Computed values

Compound, System, Method, Remark, Result
amorphous HfO2 with 6.7 OH per nm², "reaction Hf(NMe2)4 → HfC8H24N4(H)* (in which the surface's O-H bond parts, with what it took from the surface in brackets; Hf(NMe2)4 = tetrakis(dimethylamido)hafnium) at a full inhibitor layer of butyl(dimethylamino)dimethylsilane (bound by SiMe2(nBu)(NMe2) + H* → SiC6H15* + C2H7N; 2.5 per nm²), 1.19 nm² cell, gas at 10 Pa", transition-state theory on HSE06-D3(BJ)//r²SCAN+rVV10, not checked against measurements; one patch of a glass that a learned potential made; with estimated vibrations, "Arrhenius activation energy of the reaction from the adsorbed state (250 °C) 1.50 eV; log10 of the rate constant of the reaction from the adsorbed state in s⁻¹ (250 °C) -4.6; log10 of the forward rate per site in s⁻¹, ignoring the reverse reaction (250 °C) -12.6"
"TiN(111) capped by 1 ML O in the next-layer N positions, with one in three O bearing H", "reaction O-H* + Ru(tmm)(CO)3 → O-Ru(CO)3(tmm·H)* (Ru(tmm)(CO)3 = tricarbonyl(trimethylenemethane)ruthenium) at a full inhibitor layer of 3-hexyne (bound by hexyne + H* → C6H11*; 3.1 per nm²), less one molecule per cell,, A = 1.62 nm², P = 10 Pa", transition-state theory on r²SCAN+rVV10, "not checked against measurements; from a constrained structure, not a true saddle; with estimated vibrations", log10 of the prefactor of the reaction from the adsorbed state in s⁻¹ (250 °C) 13.3; log10 of the rate constant of the reaction from the adsorbed state in s⁻¹ (250 °C) -16.7
a-SiO2 surface covered with fluorine at 4.1 atoms/nm², "bis(cyclopentadienyl)ruthenium adsorbed, A = 1.45 nm², P = 10 Pa", transition-state theory on rev-vdW-DF2//r²SCAN+rVV10, not checked against measurements; one patch of a glass that a learned potential made; the slab has a lower form, "log10 of the equilibrium fractional coverage by the intact molecule, ignoring reactions (250 °C) -7.9"
bare W(110), "reaction SiH2(NEt2)2 → SiH2(NEt2)* + NEt2* (SiH2(NEt2)2 = bis(diethylamino)silane) at a full inhibitor layer of butanethiol (bound by BuSH → C4H9S* + ½ H2; 6.1 per nm²), 1.48 nm² cell, gas at 10 Pa", transition-state theory on r²SCAN+rVV10, "not checked against measurements; from a constrained structure, not a true saddle; the inhibitors move aside, over an unknown barrier; with estimated vibrations", Arrhenius activation energy of the reaction from the adsorbed state (250 °C) 8.46 eV; log10 of the prefactor of the reaction from the adsorbed state in s⁻¹ (250 °C) 12.2; log10 of the rate constant of the reaction from the adsorbed state in s⁻¹ (250 °C) -69.2; log10 of the reaction probability per collision (250 °C) -84.7